First-principles data

RbScHBP₂O₉ (space group P1̄, triclinic) was studied in diffusion Monte Carlo on cohesion (with LDA's fixed nodes, against r²SCAN), where its DMC correction to the cohesive energy equals -0.03 eV atom⁻¹. calcite-type ScBO3 (space group R-3c) was studied in diffusion Monte Carlo on cohesion (with LDA's fixed nodes, against r²SCAN), where its DMC correction to the cohesive energy equals -0.04 eV atom⁻¹. NH₃ (ammonia) (space group P2₁3, cubic) was studied in diffusion Monte Carlo on cohesion (with LDA's fixed nodes, against r²SCAN+rVV10), where its DMC correction to the cohesive energy equals 0.00 eV atom⁻¹. Within diffusion Monte Carlo on cohesion (with LDA's fixed nodes, against r²SCAN), Sc₂Se₃ (scandium(III) selenide) (space group Fddd, orthorhombic) is found to have a DMC correction to the cohesive energy of -0.07 eV atom⁻¹. Within diffusion Monte Carlo on cohesion (with LDA's fixed nodes, against r²SCAN), Ca₃P₂ (calcium phosphide) (space group P3̄m1, trigonal) is found to have a DMC correction to the cohesive energy of -0.21 eV atom⁻¹. Within diffusion Monte Carlo on cohesion (with LDA's fixed nodes, against r²SCAN+rVV10), Te₂O₃F₂ (space group P1̄, triclinic) is found to have a DMC correction to the cohesive energy of -0.32 eV atom⁻¹. Within diffusion Monte Carlo on cohesion (with LDA's fixed nodes, against r²SCAN), orthorhombic perovskite cesium calcium iodide is found to have a DMC correction to the cohesive energy of 0.07 eV atom⁻¹. Within diffusion Monte Carlo on cohesion (with LDA's fixed nodes, against r²SCAN+rVV10), Al₂CS (space group I4̄2d, tetragonal) is found to have a DMC correction to the cohesive energy of -0.14 eV atom⁻¹. rock salt barium oxide (space group Fm3̄m, cubic) was studied in diffusion Monte Carlo on cohesion (with LDA's fixed nodes, against r²SCAN), where its DMC correction to the cohesive energy equals -0.12 eV atom⁻¹. Within diffusion Monte Carlo on cohesion (with LDA's fixed nodes, against r²SCAN), BN (boron nitride) (space group P6₃/mmc, hexagonal) is found to have a DMC correction to the cohesive energy of -0.02 eV atom⁻¹. Within diffusion Monte Carlo on cohesion (with LDA's fixed nodes, against r²SCAN), cubic antiperovskite Sr₃AsN is found to have a DMC correction to the cohesive energy of -0.13 eV atom⁻¹. Within diffusion Monte Carlo on cohesion (with LDA's fixed nodes, against r²SCAN), K₂NaAlP₂ (space group Ibam, orthorhombic) is found to have a DMC correction to the cohesive energy of 0.00 eV atom⁻¹. Li₂CaI₄ (space group P4₁22, tetragonal) was studied in diffusion Monte Carlo on cohesion (with LDA's fixed nodes, against r²SCAN), where its DMC correction to the cohesive energy equals 0.07 eV atom⁻¹. Within diffusion Monte Carlo on cohesion (with LDA's fixed nodes, against r²SCAN), BaP₈ (space group P1̄, triclinic) is found to have a DMC correction to the cohesive energy of -0.07 eV atom⁻¹. SrSiO₃ (strontium metasilicate) (space group Pm3̄m, cubic) was studied in diffusion Monte Carlo on cohesion (with LDA's fixed nodes, against r²SCAN), where its DMC correction to the cohesive energy equals -0.02 eV atom⁻¹. LiSi₂O₄(OH) (space group C2/m, monoclinic) was studied in diffusion Monte Carlo on cohesion (with LDA's fixed nodes, against r²SCAN), where its DMC correction to the cohesive energy equals 0.01 eV atom⁻¹.